Relaxed structures from a DFT study of interstitial O at the (112)[1-10] symmetric tilt grain boundary in C11b MoSi2

They can include metastable forms and reference structures, such as a clean host or a free molecule. Learned potentials proposed many of the starting structures, and made any amorphous part.

A periodic cell (Mo56OSi112), relaxed in r2SCAN with the first 20 atoms held:
169
Lattice="9.056 0 0 4.528 9.0347 0 0 0 28.2001" pbc="T T T"
Mo 1.132 0.516 0
Mo 5.66 0.516 0
Mo 5.66 5.033 0
Mo 10.188 5.033 0
Si 3.396 4.014 1.13
Si 7.924 4.014 1.13
Si 7.924 8.532 1.13
Si 12.452 8.532 1.13
Si 5.66 2.734 1.343
Si 10.188 2.734 1.343
Si 5.66 7.251 1.343
Si 10.188 7.251 1.343
Si 5.66 2.734 26.857
Si 10.188 2.734 26.857
Si 5.66 7.251 26.857
Si 10.188 7.251 26.857
Si 3.396 4.014 27.07
Si 7.924 4.014 27.07
Si 7.924 8.532 27.07
Si 12.452 8.532 27.07
Mo 3.404 1.694 2.199
Mo 7.933 1.694 2.199
Mo 3.404 6.211 2.198
Mo 7.932 6.211 2.198
Si 1.141 0.561 2.741
Si 5.669 0.56 2.742
Si 5.669 5.077 2.742
Si 10.197 5.077 2.743
Si 3.408 3.958 3.552
Si 7.936 3.958 3.553
Si 7.937 8.477 3.554
Si 12.464 8.477 3.554
Mo 5.673 2.823 4.087
Mo 10.201 2.824 4.087
Mo 5.673 7.34 4.084
Mo 10.201 7.341 4.086
Si 3.411 1.705 4.739
Si 7.939 1.706 4.741
Si 3.41 6.222 4.736
Si 7.94 6.222 4.737
Si 1.149 0.556 5.402
Si 5.677 0.555 5.407
Si 5.677 5.071 5.404
Si 10.205 5.075 5.406
Mo 3.416 3.956 6.083
Mo 7.942 3.957 6.087
Mo 7.943 8.479 6.083
Mo 12.472 8.478 6.081
Si 5.681 2.833 6.693
Si 10.209 2.842 6.699
Si 5.68 7.357 6.677
Si 10.209 7.358 6.697
Si 3.418 1.69 7.39
Si 7.949 1.689 7.391
Si 3.414 6.212 7.386
Si 7.95 6.211 7.387
Mo 1.152 0.574 8.01
Mo 5.691 0.571 8.013
Mo 5.683 5.081 7.999
Mo 10.21 5.093 7.993
Si 3.422 3.977 8.678
Si 7.951 3.974 8.691
Si 7.952 8.493 8.692
Si 12.476 8.498 8.693
Si 5.686 7.322 9.249
Si 5.686 2.821 9.352
Si 10.222 2.833 9.364
Si 10.208 7.34 9.352
Mo 3.419 1.691 9.996
Mo 7.966 1.705 10.043
Mo 3.424 6.238 9.994
Mo 7.953 6.222 9.996
Si 5.682 0.563 10.546
Si 5.693 5.09 10.547
Si 10.214 5.09 10.527
Si 1.164 0.536 10.551
Si 3.422 3.971 11.319
Si 7.963 3.938 11.375
Si 7.91 8.517 11.377
Si 12.486 8.5 11.365
Mo 5.691 7.263 11.809
Mo 5.674 2.823 11.881
Mo 10.281 2.906 11.887
Mo 10.195 7.352 11.901
Si 3.463 1.792 12.732
Si 3.349 6.283 12.717
Si 7.974 6.279 12.714
Si 7.984 1.713 12.821
Si 5.683 0.515 12.965
Si 5.665 4.996 12.961
Si 10.204 5.037 12.964
O 9.713 1.345 13.116
Mo 3.381 4.007 14.121
Mo 7.885 4.02 14.115
Si 5.587 7.517 14.069
Mo 7.931 8.498 14.124
Mo 12.284 8.434 14.209
Si 1.071 0.789 14.674
Si 5.64 4.983 15.232
Si 10.135 4.991 15.225
Si 5.597 0.497 15.26
Si 3.337 1.765 15.434
Si 7.876 1.755 15.474
Si 3.295 6.242 15.512
Si 7.942 6.275 15.493
Mo 5.625 2.812 16.326
Mo 10.152 2.814 16.287
Mo 10.143 7.323 16.324
Mo 5.629 7.291 16.353
Si 3.364 3.942 16.858
Si 7.888 3.944 16.863
Si 7.881 8.476 16.864
Si 12.414 8.471 16.872
Si 1.096 0.559 17.571
Si 5.624 0.551 17.672
Si 5.626 5.083 17.654
Si 10.155 5.066 17.665
Mo 3.358 1.686 18.187
Mo 7.896 1.687 18.194
Mo 3.365 6.208 18.211
Mo 7.89 6.207 18.213
Si 10.159 2.793 18.838
Si 5.629 2.809 18.853
Si 5.63 7.317 18.931
Si 10.155 7.323 18.86
Si 3.367 3.957 19.52
Si 7.897 3.958 19.52
Si 7.895 8.48 19.516
Si 12.424 8.48 19.518
Mo 1.105 0.558 20.178
Mo 5.634 0.556 20.197
Mo 5.633 5.071 20.201
Mo 10.163 5.071 20.194
Si 3.37 1.676 20.808
Si 7.9 1.677 20.811
Si 3.369 6.195 20.817
Si 7.902 6.196 20.816
Si 5.638 2.823 21.508
Si 10.166 2.826 21.5
Si 5.638 7.345 21.518
Si 10.166 7.344 21.506
Mo 3.375 3.946 22.116
Mo 7.904 3.946 22.116
Mo 7.903 8.466 22.118
Mo 12.432 8.466 22.119
Si 1.114 0.547 22.79
Si 5.641 0.545 22.797
Si 5.642 5.062 22.796
Si 10.17 5.062 22.794
Si 3.38 1.697 23.461
Si 7.909 1.697 23.461
Si 3.379 6.214 23.464
Si 7.909 6.214 23.463
Mo 5.646 2.817 24.114
Mo 10.174 2.816 24.111
Mo 5.646 7.334 24.115
Mo 10.174 7.334 24.113
Si 3.383 3.952 24.648
Si 7.911 3.952 24.648
Si 7.911 8.471 24.647
Si 12.439 8.47 24.648
Si 1.123 0.557 25.457
Si 5.651 0.556 25.459
Si 5.651 5.073 25.459
Si 10.179 5.073 25.458
Mo 3.387 1.691 26
Mo 7.915 1.691 26
Mo 3.387 6.208 26.001
Mo 7.915 6.208 26.001

A slab (Mo56OSi112), relaxed in r2SCAN with the first 20 atoms held:
169
Lattice="9.056 0 0 4.528 9.0347 0 0 0 40.27" pbc="T T F"
Si 5.659 2.78 17.809
Si 10.187 2.78 17.809
Si 5.659 7.297 17.809
Si 10.187 7.297 17.809
Si 3.395 4.061 18.023
Si 7.923 4.061 18.023
Si 7.923 8.578 18.023
Si 12.451 8.578 18.023
Mo 1.131 0.563 19.155
Mo 5.659 0.563 19.155
Mo 5.659 5.081 19.155
Mo 10.187 5.081 19.155
Si 3.395 4.065 20.284
Si 7.923 4.065 20.284
Si 7.923 8.582 20.284
Si 12.451 8.582 20.284
Si 5.659 2.782 20.499
Si 10.187 2.782 20.499
Si 5.659 7.3 20.499
Si 10.187 7.3 20.499
O 9.114 1.912 5.755
Si 3.426 2.113 6.505
Si 3.398 6.644 6.494
Si 7.932 6.565 6.534
Si 7.7 1.912 6.55
Mo 10.192 2.75 7.245
Mo 5.628 2.86 7.308
Mo 5.67 7.312 7.295
Mo 10.187 7.334 7.288
Si 3.364 3.988 7.945
Si 7.895 3.997 7.892
Si 7.921 8.491 7.914
Si 12.453 8.515 7.906
Si 5.631 0.61 8.411
Si 5.658 5.13 8.449
Si 10.18 5.11 8.4
Si 1.163 0.576 8.472
Mo 3.386 1.736 9.193
Mo 7.926 1.737 9.163
Mo 7.927 6.245 9.2
Mo 3.388 6.258 9.189
Si 5.658 2.851 9.81
Si 10.184 2.853 9.811
Si 5.658 7.357 9.81
Si 10.187 7.366 9.8
Si 3.395 3.998 10.477
Si 7.919 3.998 10.46
Si 7.926 8.511 10.47
Si 12.447 8.515 10.463
Mo 1.129 0.6 11.127
Mo 5.661 0.605 11.126
Mo 5.655 5.12 11.139
Mo 10.186 5.118 11.128
Si 3.393 1.725 11.764
Si 7.924 1.72 11.762
Si 3.391 6.246 11.764
Si 7.924 6.242 11.768
Si 5.659 2.868 12.45
Si 10.185 2.869 12.447
Si 10.186 7.388 12.447
Si 5.657 7.388 12.451
Mo 3.393 3.997 13.074
Mo 7.923 3.996 13.07
Mo 7.923 8.515 13.073
Mo 12.449 8.515 13.073
Si 1.13 0.597 13.731
Si 5.658 0.598 13.726
Si 5.658 5.115 13.733
Si 10.186 5.116 13.729
Si 3.395 1.743 14.413
Si 7.922 1.743 14.412
Si 3.394 6.262 14.412
Si 7.923 6.261 14.412
Mo 5.658 2.866 15.064
Mo 10.186 2.867 15.063
Mo 5.659 7.384 15.065
Mo 10.186 7.384 15.064
Si 3.394 4.002 15.599
Si 7.923 4.001 15.598
Si 7.923 8.519 15.598
Si 12.45 8.519 15.598
Si 1.131 0.605 16.403
Si 5.659 0.604 16.402
Si 5.659 5.122 16.403
Si 10.186 5.122 16.402
Mo 3.395 1.739 16.955
Mo 7.923 1.739 16.954
Mo 3.395 6.256 16.955
Mo 7.923 6.256 16.955
Mo 3.395 1.741 21.355
Mo 7.923 1.741 21.355
Mo 3.395 6.259 21.355
Mo 7.923 6.259 21.355
Si 1.131 0.607 21.903
Si 5.659 0.607 21.903
Si 5.659 5.124 21.903
Si 10.187 5.124 21.903
Si 3.395 4.004 22.71
Si 7.923 4.004 22.71
Si 7.923 8.521 22.71
Si 12.451 8.521 22.71
Mo 5.659 2.869 23.245
Mo 10.187 2.869 23.245
Mo 5.659 7.386 23.245
Mo 10.187 7.386 23.245
Si 3.395 1.749 23.897
Si 7.923 1.749 23.897
Si 3.395 6.266 23.897
Si 7.923 6.266 23.897
Si 1.131 0.601 24.573
Si 5.659 0.601 24.573
Si 5.659 5.118 24.573
Si 10.187 5.118 24.573
Mo 3.395 4.002 25.239
Mo 7.923 4.002 25.239
Mo 7.923 8.519 25.239
Mo 12.451 8.519 25.239
Si 5.659 2.879 25.86
Si 10.187 2.879 25.86
Si 5.659 7.396 25.86
Si 10.187 7.396 25.86
Si 3.395 1.731 26.546
Si 7.923 1.731 26.546
Si 3.395 6.249 26.546
Si 7.923 6.249 26.546
Mo 1.131 0.612 27.176
Mo 5.659 0.612 27.176
Mo 5.659 5.129 27.176
Mo 10.187 5.129 27.176
Si 3.395 4.004 27.838
Si 7.923 4.004 27.838
Si 7.923 8.521 27.838
Si 12.451 8.521 27.838
Si 5.659 2.857 28.502
Si 10.187 2.857 28.502
Si 5.659 7.374 28.502
Si 10.187 7.374 28.502
Mo 3.395 1.735 29.139
Mo 7.923 1.735 29.139
Mo 3.395 6.253 29.139
Mo 7.923 6.253 29.139
Si 1.131 0.609 29.79
Si 5.659 0.609 29.79
Si 5.659 5.127 29.79
Si 10.187 5.127 29.79
Si 3.395 3.981 30.468
Si 7.923 3.981 30.468
Si 7.923 8.498 30.468
Si 12.451 8.498 30.468
Mo 5.659 2.866 31.075
Mo 10.187 2.866 31.075
Mo 5.659 7.383 31.075
Mo 10.187 7.383 31.075
Si 3.395 1.733 31.846
Si 7.923 1.733 31.846
Si 3.395 6.251 31.846
Si 7.923 6.251 31.846
Si 1.131 0.61 32.333
Si 5.659 0.61 32.333
Si 5.659 5.127 32.333
Si 10.187 5.127 32.333
Mo 3.395 3.945 32.977
Mo 7.923 3.945 32.977
Mo 7.923 8.462 32.977
Mo 12.451 8.462 32.977
Si 5.659 3.276 33.77
Si 10.187 3.276 33.77
Si 5.659 7.794 33.77
Si 10.187 7.794 33.77

A slab (Mo56OSi112), relaxed in r2SCAN with the first 20 atoms held:
169
Lattice="9.056 0 0 4.528 9.0347 0 0 0 40.27" pbc="T T F"
Si 5.659 2.78 17.809
Si 10.187 2.78 17.809
Si 5.659 7.297 17.809
Si 10.187 7.297 17.809
Si 3.395 4.061 18.023
Si 7.923 4.061 18.023
Si 7.923 8.578 18.023
Si 12.451 8.578 18.023
Mo 1.131 0.563 19.155
Mo 5.659 0.563 19.155
Mo 5.659 5.081 19.155
Mo 10.187 5.081 19.155
Si 3.395 4.065 20.284
Si 7.923 4.065 20.284
Si 7.923 8.582 20.284
Si 12.451 8.582 20.284
Si 5.659 2.782 20.499
Si 10.187 2.782 20.499
Si 5.659 7.3 20.499
Si 10.187 7.3 20.499
O 3.396 0.413 6.024
Si 3.396 2.012 6.527
Si 7.924 2.172 6.477
Si 3.396 6.632 6.513
Si 7.924 6.413 6.649
Mo 5.646 2.829 7.313
Mo 10.202 2.829 7.313
Mo 5.661 7.302 7.288
Mo 10.186 7.302 7.288
Si 7.923 8.631 7.545
Si 3.396 3.985 7.938
Si 7.924 3.999 7.923
Si 12.452 8.508 7.918
Si 5.644 5.107 8.432
Si 10.204 5.108 8.432
Si 1.164 0.567 8.462
Si 5.628 0.567 8.462
Mo 3.396 1.728 9.203
Mo 7.924 1.729 9.179
Mo 7.923 6.208 9.22
Mo 3.396 6.253 9.2
Si 5.661 2.849 9.807
Si 10.186 2.849 9.807
Si 5.676 7.352 9.796
Si 10.171 7.352 9.796
Si 7.923 8.507 10.423
Si 3.395 3.998 10.472
Si 7.923 4.004 10.463
Si 12.451 8.505 10.464
Mo 1.13 0.598 11.12
Mo 5.661 0.598 11.12
Mo 5.653 5.116 11.149
Mo 10.194 5.116 11.149
Si 3.395 1.719 11.759
Si 7.923 1.725 11.752
Si 3.395 6.242 11.767
Si 7.923 6.237 11.776
Si 5.66 2.866 12.447
Si 10.186 2.866 12.447
Si 5.66 7.385 12.443
Si 10.186 7.385 12.443
Mo 3.395 3.99 13.078
Mo 7.923 3.99 13.079
Mo 7.923 8.513 13.069
Mo 12.451 8.515 13.074
Si 1.131 0.594 13.731
Si 5.659 0.594 13.731
Si 5.66 5.115 13.73
Si 10.187 5.115 13.73
Si 3.395 1.741 14.41
Si 7.923 1.742 14.409
Si 3.395 6.26 14.412
Si 7.923 6.26 14.413
Mo 5.659 2.864 15.066
Mo 10.187 2.864 15.066
Mo 5.659 7.383 15.068
Mo 10.187 7.383 15.068
Si 3.395 4 15.599
Si 7.923 4 15.599
Si 7.923 8.518 15.596
Si 12.451 8.518 15.598
Si 1.131 0.604 16.402
Si 5.659 0.604 16.402
Si 5.659 5.121 16.402
Si 10.187 5.121 16.402
Mo 3.395 1.739 16.956
Mo 7.923 1.739 16.956
Mo 3.395 6.256 16.957
Mo 7.923 6.256 16.957
Mo 3.395 1.741 21.355
Mo 7.923 1.741 21.355
Mo 3.395 6.258 21.355
Mo 7.923 6.258 21.355
Si 1.131 0.607 21.902
Si 5.659 0.607 21.902
Si 5.659 5.124 21.902
Si 10.187 5.124 21.902
Si 3.395 4.004 22.709
Si 7.923 4.004 22.709
Si 7.923 8.521 22.71
Si 12.451 8.521 22.709
Mo 5.659 2.869 23.245
Mo 10.187 2.869 23.245
Mo 5.659 7.386 23.245
Mo 10.187 7.386 23.245
Si 3.395 1.748 23.897
Si 7.923 1.748 23.897
Si 3.395 6.266 23.897
Si 7.923 6.266 23.897
Si 1.131 0.6 24.573
Si 5.659 0.6 24.573
Si 5.659 5.118 24.573
Si 10.187 5.118 24.573
Mo 3.395 4.002 25.239
Mo 7.923 4.002 25.239
Mo 7.923 8.519 25.239
Mo 12.451 8.519 25.239
Si 5.659 2.879 25.86
Si 10.187 2.879 25.86
Si 5.659 7.396 25.86
Si 10.187 7.396 25.86
Si 3.395 1.731 26.545
Si 7.923 1.731 26.545
Si 3.395 6.248 26.545
Si 7.923 6.248 26.545
Mo 1.131 0.612 27.176
Mo 5.659 0.612 27.176
Mo 5.659 5.129 27.176
Mo 10.187 5.129 27.176
Si 3.395 4.004 27.838
Si 7.923 4.004 27.838
Si 7.923 8.521 27.838
Si 12.451 8.521 27.838
Si 5.659 2.856 28.502
Si 10.187 2.856 28.502
Si 5.659 7.374 28.502
Si 10.187 7.374 28.502
Mo 3.395 1.735 29.139
Mo 7.923 1.735 29.139
Mo 3.395 6.252 29.139
Mo 7.923 6.252 29.139
Si 1.131 0.609 29.79
Si 5.659 0.609 29.79
Si 5.659 5.126 29.79
Si 10.187 5.126 29.79
Si 3.395 3.981 30.467
Si 7.923 3.981 30.467
Si 7.923 8.498 30.467
Si 12.451 8.498 30.467
Mo 5.659 2.866 31.075
Mo 10.187 2.866 31.075
Mo 5.659 7.383 31.075
Mo 10.187 7.383 31.075
Si 3.395 1.733 31.845
Si 7.923 1.733 31.845
Si 3.395 6.25 31.845
Si 7.923 6.25 31.845
Si 1.131 0.61 32.333
Si 5.659 0.61 32.333
Si 5.659 5.127 32.333
Si 10.187 5.127 32.333
Mo 3.395 3.945 32.977
Mo 7.923 3.945 32.977
Mo 7.923 8.462 32.977
Mo 12.451 8.462 32.977
Si 5.659 3.276 33.77
Si 10.187 3.276 33.77
Si 5.659 7.793 33.77
Si 10.187 7.793 33.77

A slab (Mo56OSi112), relaxed in r2SCAN with the first 20 atoms held:
169
Lattice="9.056 0 0 4.528 9.0347 0 0 0 40.27" pbc="T T F"
Si 5.659 2.78 17.809
Si 10.187 2.78 17.809
Si 5.659 7.297 17.809
Si 10.187 7.297 17.809
Si 3.395 4.061 18.023
Si 7.923 4.061 18.023
Si 7.923 8.578 18.023
Si 12.451 8.578 18.023
Mo 1.131 0.563 19.155
Mo 5.659 0.563 19.155
Mo 5.659 5.081 19.155
Mo 10.187 5.081 19.155
Si 3.395 4.065 20.284
Si 7.923 4.065 20.284
Si 7.923 8.582 20.284
Si 12.451 8.582 20.284
Si 5.659 2.782 20.499
Si 10.187 2.782 20.499
Si 5.659 7.3 20.499
Si 10.187 7.3 20.499
Si 3.394 2.138 6.499
Si 7.922 2.138 6.499
Si 3.394 6.655 6.499
Si 7.922 6.655 6.499
Mo 5.658 2.809 7.292
Mo 10.186 2.809 7.292
Mo 5.658 7.326 7.292
Mo 10.186 7.326 7.292
Si 3.394 3.993 7.931
Si 7.922 3.993 7.931
Si 7.922 8.511 7.931
Si 12.45 8.511 7.931
Si 1.13 0.597 8.425
Si 5.658 0.597 8.425
Si 5.658 5.114 8.425
Si 10.186 5.114 8.425
Mo 3.394 1.732 9.191
Mo 7.922 1.732 9.191
Mo 3.394 6.249 9.191
Mo 7.922 6.249 9.191
Si 5.658 2.846 9.805
Si 10.186 2.846 9.805
Si 5.658 7.363 9.805
Si 10.186 7.363 9.805
Si 3.394 3.993 10.471
Si 7.922 3.993 10.471
Si 7.922 8.511 10.471
Si 12.45 8.511 10.471
Mo 1.13 0.601 11.131
Mo 5.658 0.601 11.131
Mo 5.658 5.118 11.131
Mo 10.186 5.118 11.131
Si 3.394 1.725 11.763
Si 7.922 1.725 11.763
Si 3.394 6.242 11.763
Si 7.922 6.242 11.763
Si 5.658 2.868 12.448
Si 10.186 2.868 12.448
Si 5.658 7.385 12.448
Si 10.186 7.385 12.448
Mo 3.394 3.997 13.074
Mo 7.922 3.997 13.074
Mo 7.922 8.514 13.074
Mo 12.45 8.514 13.074
Si 1.13 0.598 13.729
Si 5.658 0.598 13.729
Si 5.658 5.115 13.729
Si 10.186 5.115 13.729
Si 3.394 1.743 14.412
Si 7.922 1.743 14.412
Si 3.394 6.26 14.412
Si 7.922 6.26 14.412
Mo 5.658 2.866 15.064
Mo 10.186 2.866 15.064
Mo 5.658 7.384 15.064
Mo 10.186 7.384 15.064
Si 3.394 4.001 15.598
Si 7.922 4.001 15.598
Si 7.922 8.519 15.598
Si 12.45 8.519 15.598
Si 1.131 0.605 16.402
Si 5.659 0.605 16.402
Si 5.659 5.122 16.402
Si 10.187 5.122 16.402
Mo 3.395 1.738 16.955
Mo 7.923 1.738 16.955
Mo 3.395 6.256 16.955
Mo 7.923 6.256 16.955
Mo 3.394 1.741 21.355
Mo 7.922 1.741 21.355
Mo 3.394 6.258 21.355
Mo 7.922 6.259 21.355
Si 1.13 0.607 21.903
Si 5.658 0.607 21.902
Si 5.658 5.125 21.902
Si 10.186 5.124 21.902
Si 3.394 4.004 22.71
Si 7.922 4.004 22.709
Si 7.922 8.522 22.71
Si 12.45 8.521 22.71
Mo 5.658 2.869 23.245
Mo 10.186 2.869 23.246
Mo 5.658 7.387 23.246
Mo 10.186 7.387 23.245
Si 3.394 1.749 23.897
Si 7.922 1.749 23.896
Si 3.394 6.266 23.897
Si 7.921 6.266 23.896
Si 1.129 0.6 24.573
Si 5.657 0.601 24.572
Si 5.657 5.118 24.573
Si 10.186 5.118 24.573
Mo 3.392 4.002 25.24
Mo 7.922 4.002 25.238
Mo 7.921 8.52 25.239
Mo 12.449 8.52 25.24
Si 5.657 2.881 25.859
Si 10.185 2.879 25.861
Si 5.657 7.398 25.862
Si 10.185 7.396 25.857
Si 3.394 1.732 26.547
Si 7.921 1.732 26.541
Si 3.394 6.249 26.547
Si 7.919 6.25 26.544
Mo 1.13 0.613 27.18
Mo 5.657 0.613 27.174
Mo 5.656 5.129 27.174
Mo 10.185 5.128 27.177
Si 3.393 4.006 27.842
Si 7.92 4.005 27.835
Si 7.92 8.524 27.839
Si 12.45 8.522 27.839
Si 5.653 2.86 28.5
Si 10.187 2.858 28.507
Si 5.659 7.376 28.512
Si 10.185 7.373 28.491
Mo 3.393 1.737 29.147
Mo 7.918 1.738 29.135
Mo 3.398 6.253 29.143
Mo 7.92 6.252 29.133
Si 1.114 0.61 29.784
Si 5.658 0.605 29.782
Si 5.657 5.13 29.787
Si 10.189 5.126 29.785
Si 3.387 3.985 30.477
Si 7.924 3.989 30.459
Si 7.927 8.496 30.467
Si 12.453 8.499 30.469
Mo 5.661 2.868 31.07
Mo 10.181 2.851 31.091
Mo 5.647 7.411 31.09
Mo 10.189 7.376 31.055
Si 7.906 1.749 31.795
Si 7.916 6.24 31.828
Si 3.444 1.735 31.864
Si 3.388 6.256 31.859
Si 5.685 0.588 32.328
Si 5.643 5.124 32.324
Si 10.184 5.139 32.322
Si 1.285 0.656 32.373
Mo 3.395 3.95 32.984
Mo 7.918 3.97 32.957
Mo 8.003 8.424 32.968
Mo 12.489 8.479 32.985
Si 10.276 7.699 33.702
Si 5.667 3.286 33.782
Si 10.174 3.347 33.812
Si 5.714 7.686 33.842
O 0.554 0.393 33.934

A slab (Mo56OSi112), relaxed in r2SCAN with the first 20 atoms held:
169
Lattice="9.056 0 0 4.528 9.0347 0 0 0 40.27" pbc="T T F"
Si 5.659 2.78 17.809
Si 10.187 2.78 17.809
Si 5.659 7.297 17.809
Si 10.187 7.297 17.809
Si 3.395 4.061 18.023
Si 7.923 4.061 18.023
Si 7.923 8.578 18.023
Si 12.451 8.578 18.023
Mo 1.131 0.563 19.155
Mo 5.659 0.563 19.155
Mo 5.659 5.081 19.155
Mo 10.187 5.081 19.155
Si 3.395 4.065 20.284
Si 7.923 4.065 20.284
Si 7.923 8.582 20.284
Si 12.451 8.582 20.284
Si 5.659 2.782 20.499
Si 10.187 2.782 20.499
Si 5.659 7.3 20.499
Si 10.187 7.3 20.499
Si 3.394 2.139 6.498
Si 7.922 2.139 6.498
Si 3.394 6.656 6.498
Si 7.922 6.656 6.498
Mo 5.658 2.809 7.292
Mo 10.186 2.809 7.292
Mo 5.658 7.327 7.292
Mo 10.186 7.327 7.292
Si 3.394 3.993 7.931
Si 7.922 3.993 7.931
Si 7.922 8.511 7.931
Si 12.45 8.511 7.931
Si 1.13 0.597 8.425
Si 5.658 0.597 8.425
Si 5.658 5.115 8.425
Si 10.186 5.115 8.425
Mo 3.394 1.732 9.191
Mo 7.922 1.732 9.191
Mo 3.394 6.249 9.191
Mo 7.922 6.249 9.191
Si 5.658 2.846 9.805
Si 10.186 2.846 9.805
Si 5.658 7.364 9.805
Si 10.186 7.364 9.805
Si 3.394 3.994 10.47
Si 7.922 3.994 10.47
Si 7.922 8.511 10.47
Si 12.45 8.511 10.47
Mo 1.13 0.601 11.131
Mo 5.658 0.601 11.131
Mo 5.658 5.119 11.131
Mo 10.186 5.119 11.131
Si 3.394 1.725 11.763
Si 7.922 1.725 11.763
Si 3.394 6.242 11.763
Si 7.922 6.242 11.763
Si 5.658 2.868 12.448
Si 10.186 2.868 12.448
Si 5.658 7.385 12.448
Si 10.186 7.385 12.448
Mo 3.394 3.997 13.073
Mo 7.922 3.997 13.073
Mo 7.922 8.514 13.073
Mo 12.45 8.514 13.073
Si 1.13 0.598 13.729
Si 5.658 0.598 13.729
Si 5.658 5.115 13.729
Si 10.186 5.115 13.729
Si 3.395 1.743 14.412
Si 7.923 1.743 14.412
Si 3.395 6.261 14.412
Si 7.923 6.261 14.412
Mo 5.659 2.867 15.064
Mo 10.186 2.867 15.064
Mo 5.659 7.384 15.064
Mo 10.187 7.384 15.064
Si 3.395 4.001 15.598
Si 7.923 4.001 15.598
Si 7.923 8.519 15.598
Si 12.451 8.519 15.598
Si 1.131 0.605 16.402
Si 5.659 0.605 16.402
Si 5.659 5.122 16.401
Si 10.187 5.122 16.401
Mo 3.395 1.738 16.955
Mo 7.923 1.738 16.955
Mo 3.395 6.256 16.955
Mo 7.923 6.256 16.955
Mo 3.395 1.741 21.355
Mo 7.923 1.741 21.355
Mo 3.395 6.259 21.355
Mo 7.923 6.259 21.355
Si 1.131 0.607 21.903
Si 5.659 0.607 21.903
Si 5.659 5.124 21.902
Si 10.187 5.124 21.903
Si 3.395 4.004 22.71
Si 7.923 4.004 22.709
Si 7.923 8.521 22.709
Si 12.451 8.521 22.71
Mo 5.659 2.869 23.246
Mo 10.187 2.869 23.246
Mo 5.659 7.386 23.245
Mo 10.187 7.386 23.245
Si 3.395 1.749 23.896
Si 7.923 1.748 23.897
Si 3.395 6.266 23.897
Si 7.923 6.266 23.896
Si 1.13 0.601 24.574
Si 5.659 0.601 24.573
Si 5.659 5.118 24.572
Si 10.187 5.118 24.573
Mo 3.395 4.003 25.24
Mo 7.923 4.002 25.239
Mo 7.923 8.52 25.239
Mo 12.45 8.519 25.239
Si 5.659 2.879 25.859
Si 10.186 2.879 25.86
Si 5.658 7.398 25.86
Si 10.187 7.396 25.859
Si 3.395 1.731 26.544
Si 7.922 1.732 26.549
Si 3.395 6.249 26.546
Si 7.923 6.249 26.542
Mo 1.13 0.612 27.176
Mo 5.659 0.612 27.176
Mo 5.658 5.129 27.175
Mo 10.188 5.128 27.18
Si 3.395 4.006 27.839
Si 7.924 4.005 27.837
Si 7.923 8.524 27.835
Si 12.451 8.525 27.839
Si 5.658 2.857 28.5
Si 10.189 2.852 28.503
Si 5.656 7.378 28.501
Si 10.189 7.374 28.497
Mo 3.394 1.734 29.144
Mo 7.926 1.74 29.145
Mo 3.395 6.252 29.142
Mo 7.921 6.254 29.131
Si 1.129 0.614 29.798
Si 5.663 0.609 29.79
Si 5.66 5.131 29.783
Si 10.184 5.132 29.8
Si 3.394 3.989 30.462
Si 7.924 3.986 30.462
Si 7.923 8.492 30.462
Si 12.452 8.501 30.472
Mo 5.652 2.87 31.072
Mo 10.192 2.872 31.104
Mo 5.654 7.392 31.076
Mo 10.193 7.38 31.066
Si 3.429 1.712 31.799
Si 7.924 6.266 31.822
Si 7.897 1.745 31.859
Si 3.391 6.246 31.871
Si 5.66 0.592 32.349
Si 5.631 5.122 32.319
Si 1.135 0.615 32.357
Si 10.161 5.131 32.37
Mo 3.404 3.886 33.024
Mo 7.894 3.996 32.961
Mo 7.936 8.448 32.974
Mo 12.452 8.47 32.981
Si 9.967 3.056 33.721
Si 10.198 7.706 33.736
Si 5.693 3.25 33.763
Si 5.664 7.783 33.775
O 2.325 3.049 34.516
